## orthorhombic N4 Sr1 Ta2 in Cmcm
HSE06+SOC results
Seebeck coefficient at zero doping and 600 K with 1/τ(E) ∝ DOS(E): -953 uV/K
Seebeck coefficient at zero doping and 900 K with 1/τ(E) ∝ DOS(E): -655 uV/K

## rhombohedral Bi1 Sc1 Se3 in R3m, valence-band holes
r²SCAN+SOC results
remark: The undoped crystal's own electrons and holes change the coefficient by 10 μV/K or more up to 10¹⁸ per cm³ at 600 K and up to 10¹⁹ at 900 K, and the second set's often at heavier doping and lower temperature too. Those values hang on the gap, and on giving electrons and holes the same relaxation time. r2SCAN usually makes a gap too narrow. HSE06 gives these bands a gap of 0.65 eV
thermoelectric power at 600 K and a carrier density of 1e+18 cm⁻³: 473 uV/K
thermoelectric power at 600 K and a carrier density of 1e+19 cm⁻³: 316 uV/K
thermoelectric power at 600 K and a carrier density of 1e+20 cm⁻³: 153 uV/K
thermoelectric power at 600 K and a carrier density of 1e+21 cm⁻³: 46 uV/K

## tetragonal manganese dioxide (MnO2) in P42/m, temperature: 300 K
r²SCAN+U results
lattice thermal conductivity κL: 47 W/(m·K)
isotopically pure lattice thermal conductivity: 47 W/(m·K)
polycrystalline lattice thermal conductivity (100 nm grain size): 21 W/(m·K)
lattice thermal diffusivity: 23 mm²/s
volumetric heat capacity at constant volume: 2.03 MJ/(m³ K)
heat-capacity-weighted phonon–phonon linewidth in per cent of frequency: 0.43
lab value: MnO2 (phase not stated): thermal conductivity = 7.234 W/(m K) (298 K)

## monoclinic F3 Mn1 O1 in C2/c
r²SCAN+U+rVV10 results
remark: has imaginary modes; may be too low, without LO-TO splitting
max. phonon frequency: 1605 cm⁻¹

## La2SnO2S3 in Pnma
DFT (r2SCAN) results
energy above hull (E_hull): 0.0 meV atom⁻¹
cohesive energy: 5.58 eV per atom
density ρ: 5.24 g/cc
DFT+SOC formation energy: -2.371 eV per atom
lab value: La2SnO2S3 (orthorhombic): density = 5.37 g/cm³ (single crystal, calculated from lattice parameters)

## InNbO4 in P2/c, electrons
HSE06+SOC results
thermoelectric power at 900 K and a carrier density of 1e+18 cm⁻³: -792 uV/K
thermoelectric power at 900 K and a carrier density of 1e+19 cm⁻³: -594 uV/K
thermoelectric power at 900 K and a carrier density of 1e+20 cm⁻³: -397 uV/K
thermoelectric power at 900 K and a carrier density of 1e+21 cm⁻³: -206 uV/K

## chalcopyrite Ga0.5Al0.5P
DFT (r2SCAN) results
powder SHG coefficient: 23.2 pm/V
largest second-harmonic generation d coefficient for all-parallel polarisations: 31.7 pm/V
Miller coefficient: 0.060 pm/V

## Cs2V4O9 in P42/m, at 300 K
r²SCAN+U results
lattice thermal conductivity κL of an individual 100 nm crystallite along the a axis: 1.6 W/(m·K)
lattice thermal conductivity along the b axis within a single 100 nm grain: 1.6 W/(m·K)
phonon thermal conductivity in the c direction inside one 100 nm grain: 0.59 W/(m·K)